Calculated properties

According to r2SCAN+rVV10, the reaction [C6H17NSi2]H* + Ru(EtCp)2 → [C6H17NSi2]Ru(EtCp)* + EtCpH (Ru(EtCp)2 = bis(ethylcyclopentadienyl)ruthenium) at a full inhibitor layer of hexamethyldisilazane (bound by SiMe3(NHSiMe3) → Si2C6H18N* + ½ H2; 1.9 per nm²) on clean Ru(0001) (in-plane cell area 1.57 nm²) (remark: not checked against measurements) has a transition-state level, with the zero of energy at the separated reactants of 2.28 eV, a surface reaction barrier starting from the adsorbed state of 3.00 eV, a ΔE, separated reactants → adsorbed products of 1.58 eV and an E(separated products) − E(separated reactants) of 2.61 eV.

According to optB88-vdW//r2SCAN+rVV10, the reaction O-H* + Ru(chd)(CO)3 → O-Ru(CO)3(chd·H)* (Ru(chd)(CO)3 = tricarbonyl(1,3-cyclohexadiene)ruthenium) at a full inhibitor layer of (dimethylamino)trimethylsilane (bound by SiMe3(NMe2) + H* → SiC3H9* + C2H7N; 2.8 per nm²), less one molecule per cell, on amorphous SiO2 with 4.1×10¹⁴ OH/cm² (in-plane cell area 1.45 nm²) (remark: not checked against measurements; one patch of a glass that a learned potential made; the slab has a lower form) has a transition-state level, with the zero of energy at the separated reactants of 1.06 eV, a surface reaction barrier starting from the adsorbed state of 1.96 eV, an inhibitor-induced shift in transition-state energy (inhibited minus uninhibited surface, each at its best site) of 1.41 eV and a ΔE, separated reactants → adsorbed products of -0.24 eV.

According to rev-vdW-DF2//r2SCAN+rVV10, the reaction [C6H5O]* + MoCl5 → Cl* + [C6H5O]MoCl4* at a full inhibitor layer of phenol (bound by phenol → C6H5O* + ½ H2; 2.6 per nm²) on clean Mo(110) (in-plane cell area 1.54 nm²) (remark: not checked against measurements) has a transition-state level, with the zero of energy at the separated reactants of -0.37 eV and a ΔE, separated reactants → adsorbed products of -0.40 eV.

According to optB88-vdW//r2SCAN+rVV10, the reaction Ru(PhEt)(Et-chd) → Ru(PhEt)* + Et-chd* (Ru(PhEt)(Et-chd) = (1-ethyl-1,4-cyclohexadiene)(ethylbenzene)ruthenium) at a full inhibitor layer of bis(dimethylamino)dimethylsilane (bound by SiMe2(NMe2)2 → SiC4H12N* + C2H6N*; 1.1 per nm²), less one molecule per cell, on bare TiN(100) (1.78 nm² cell) (remark: not checked against measurements; from a constrained structure, not a true saddle; its electronic state is in doubt) has a transition-state level, with the zero of energy at the separated reactants of -0.69 eV, a surface reaction barrier starting from the adsorbed state of 0.65 eV and an inhibitor-induced shift in transition-state energy (inhibited minus uninhibited surface, each at its best site) of -0.67 eV.

At the r2SCAN+rVV10 level, the reaction [C4H12NSi]* + Ta(NMe2)5 → NMe2* + [C4H12NSi]Ta(NMe2)4* (Ta(NMe2)5 = pentakis(dimethylamido)tantalum) at a full inhibitor layer of bis(dimethylamino)dimethylsilane (bound by SiMe2(NMe2)2 → SiC4H12N* + C2H6N*; 1.3 per nm²) on clean W(110) (in-plane cell area 1.48 nm²) (remark: not checked against measurements; from a constrained structure, not a true saddle) shows a transition-state level, with the zero of energy at the separated reactants of 3.62 eV and a surface reaction barrier starting from the adsorbed state of 4.36 eV.

At the HSE06-D3(BJ)//r2SCAN+rVV10 level, the reaction O-H* + Hf(NMe2)4 → O-Hf(NMe2)3* + HNMe2 (Hf(NMe2)4 = tetrakis(dimethylamido)hafnium) at a full inhibitor layer of (dimethylamino)trimethylsilane (bound by SiMe3(NMe2) + H* → SiC3H9* + C2H7N; 3.4 per nm²), less one molecule per cell, on amorphous InGaZnO4 with 6.9×10¹⁴ OH/cm² (in-plane cell area 1.16 nm²) (remark: not checked against measurements; one patch of a glass that a learned potential made; the slab has a lower form) shows a transition-state level, with the zero of energy at the separated reactants of 0.28 eV, a surface reaction barrier starting from the adsorbed state of 1.16 eV, an inhibitor-induced shift in transition-state energy (inhibited minus uninhibited surface, each at its best site) of 2.25 eV, a ΔE, separated reactants → adsorbed products of -0.37 eV and an E(separated products) − E(separated reactants) of -0.58 eV.

According to ωB97M-V//r2SCAN+rVV10, the reaction O-H* + Hf(NMe2)4 → O-Hf(NMe2)3* + HNMe2 (Hf(NMe2)4 = tetrakis(dimethylamido)hafnium) at a full inhibitor layer of (dimethylamino)trimethylsilane (bound by SiMe3(NMe2) + H* → SiC3H9* + C2H7N; 2.5 per nm²), less one molecule per cell, on amorphous HfO2 with 6.7 OH per nm² (1.19 nm² cell) (remark: not checked against measurements; from a constrained structure, not a true saddle; one patch of a glass that a learned potential made) has a transition-state level, with the zero of energy at the separated reactants of -1.36 eV and an inhibitor-induced shift in transition-state energy (inhibited minus uninhibited surface, each at its best site) of 0.77 eV.

According to r2SCAN+rVV10, the reaction Hf(NEtMe)4 → C12H31HfN4* + H* (by C-H scission; Hf(NEtMe)4 = tetrakis(ethylmethylamido)hafnium) at a full inhibitor layer of butanethiol (bound by BuSH → C4H9S* + ½ H2; 6.1 per nm²), less one molecule per cell, on clean Cu(111) (in-plane cell area 1.48 nm²) (remark: not checked against measurements; an unconfirmed saddle) has a transition-state level, with the zero of energy at the separated reactants of 1.76 eV, a surface reaction barrier starting from the adsorbed state of 2.44 eV and an inhibitor-induced shift in transition-state energy (inhibited minus uninhibited surface, each at its best site) of 3.08 eV.

According to optB88-vdW//r2SCAN+rVV10, the reaction N-H* + Ru(EtCp)(dmpd) → N-Ru(dmpd)* + EtCpH (Ru(EtCp)(dmpd) = (2,4-dimethylpentadienyl)(ethylcyclopentadienyl)ruthenium) at a full inhibitor layer of butanal (bound by butanal → C4H8O*; 0.9 per nm²) on a-Si3N4 with 4.3 NH2/nm² and 4.3 NH/nm² (in-plane cell area 1.16 nm²) (remark: not checked against measurements; its edge-sharing tetrahedra may be unusually reactive; one patch of a glass that a learned potential made; the slab has a lower form) has a transition-state level, with the zero of energy at the separated reactants of 0.75 eV, an inhibitor-induced shift in transition-state energy (inhibited minus uninhibited surface, each at its best site) of -0.08 eV, a ΔE, separated reactants → adsorbed products of 0.02 eV and an E(separated products) − E(separated reactants) of 1.60 eV.

According to HSE06-D3(BJ)//r2SCAN+rVV10, the reaction O-H* + Ru(tmm)(CO)3 → O-Ru(CO)3(tmm·H)* (Ru(tmm)(CO)3 = tricarbonyl(trimethylenemethane)ruthenium) at a full inhibitor layer of bis(dimethylamino)dimethylsilane (bound by SiMe2(NMe2)2 + H* → SiC4H12N* + C2H7N; 2.3 per nm²) on hydroxylated ZrO2(-111) in the monoclinic phase, with 4.5 bridging OH/nm² (in-plane cell area 1.33 nm²) (remark: not checked against measurements; from a constrained structure, not a true saddle; other bonds change too; the reference layer relaxed to a lower form) has a transition-state level, with the zero of energy at the separated reactants of 3.96 eV, a surface reaction barrier starting from the adsorbed state of 4.39 eV and an inhibitor-induced shift in transition-state energy (inhibited minus uninhibited surface, each at its best site) of 3.77 eV.

According to optB88-vdW//r2SCAN+rVV10, the reaction O-[C4H12NSi]* + HfCl4 → O-HfCl3* + [C4H12NSi]Cl at a full inhibitor layer of bis(dimethylamino)dimethylsilane (bound by SiMe2(NMe2)2 + H* → SiC4H12N* + C2H7N; 1.8 per nm²), less one molecule per cell, on amorphous Al2O3 with 7.2×10¹⁴ OH/cm² (in-plane cell area 1.11 nm²) (remark: not checked against measurements; an unconfirmed saddle; one patch of a glass that a learned potential made; the slab has a lower form) has a transition-state level, with the zero of energy at the separated reactants of -0.08 eV and a surface reaction barrier starting from the adsorbed state of 2.42 eV.

According to r2SCAN+rVV10, the reaction Hf(OiPr)4 → Hf(OiPr)3* + OiPr* (Hf(OiPr)4 = tetraisopropoxohafnium) on amorphous Ta2O5 with 4.7×10¹⁴ OH/cm² (in-plane cell area 1.27 nm²) (remark: this method missed its lab check on barriers; crowded by its periodic images; one patch of a glass that a learned potential made; the saddle may be that of another motion; the slab has a lower form) has a transition-state level, with the zero of energy at the separated reactants of -1.93 eV.

According to optB88-vdW//r2SCAN+rVV10, the reaction O-H* + Ti(NMe2)4 → O-Ti(NMe2)3* + HNMe2 (Ti(NMe2)4 = tetrakis(dimethylamido)titanium) at a full inhibitor layer of butanethiol (bound by BuSH + OH* → C4H9S* + H2O; 2.7 per nm²) on amorphous TiO2 with 4.1×10¹⁴ OH/cm² (in-plane cell area 1.46 nm²) (remark: not checked against measurements; a lower path may exist; a surface atom is drawn up, over an unknown barrier; from a constrained structure, not a true saddle; one patch of a glass that a learned potential made; the top may be a constrained point on the way into the layer) has a transition-state level, with the zero of energy at the separated reactants of -0.77 eV.

At the ωB97M-V//r2SCAN+rVV10 level, the reaction Cl* + Si2H6 → H* + SiH2(SiH3)Cl on Cl-passivated Si(100)-2×1 with each dimer atom bonded to one Cl (in-plane cell area 1.18 nm²) (remark: r2SCAN+rVV10 missed its lab check on barriers) shows a transition-state level, with the zero of energy at the separated reactants of 1.25 eV.

At the rev-vdW-DF2//r2SCAN+rVV10 level, the reaction O-H* + Hf(NMe2)4 → O-Hf(NMe2)3* + HNMe2 (Hf(NMe2)4 = tetrakis(dimethylamido)hafnium) at a full inhibitor layer of bis(dimethylamino)dimethylsilane (bound by SiMe2(NMe2)2 + H* → SiC4H12N* + C2H7N; 1.4 per nm²) on model native oxide of Cu: Cu2O(100), bridging OH coverage 5.6 per nm² (in-plane cell area 1.43 nm²) (remark: not checked against measurements; an unconfirmed saddle) shows a transition-state level, with the zero of energy at the separated reactants of -0.12 eV and a surface reaction barrier starting from the adsorbed state of 0.62 eV.

At the PBE0-D3(BJ) on r2SCAN+rVV10 geometries level, the reaction Hf-N + H2O → Hf-OH + H-N of one molecule with one Hf-N bond in amorphous Hf2Si2O5N2 (at one 2.17 Å bond picked as typical, with the attacked Hf bonded to 3 N and 5 O, and the leaving N to 1 Si and 3 Hf at angles of 90°, 109° and 125° to the bond) (remark: barely checked against measurements; a learned potential made the glass; other bonds change too; probably about 0.2 eV too low, to judge by coupled cluster on molecules; the search is unsure in glasses with a metal; the attacked bond doesn't fully break; a higher saddle may lie on the way) shows a TS energy (relative to the isolated molecule and bare glass) of 0.74 eV and an activation barrier ΔE‡ referenced to the molecule's most stable precursor state at the bond of 1.00 eV.

At the PBE0-D3(BJ) on r2SCAN+rVV10 geometries level, the reaction Si-CH3 + NH3 → Si-NH2 + CH4 of one molecule with one Si-CH3 bond in OSG (SiCOH) with two methyl groups per three Si atoms (modeled as Si27C18O45H54) (at a typical Si–C linkage of 1.83 Å, target Si bonded to 3 O and 1 C, leaving C to 3 H and 1 Si, with Si–C–X angles of 108°, 111° and 113°) (remark: barely checked against measurements; the glass is a bond-switching model; probably about 0.2 eV too low, to judge by coupled cluster on molecules) shows a TS energy (relative to the isolated molecule and bare glass) of 2.34 eV and an activation barrier ΔE‡ referenced to the molecule's most stable precursor state at the bond of 2.58 eV.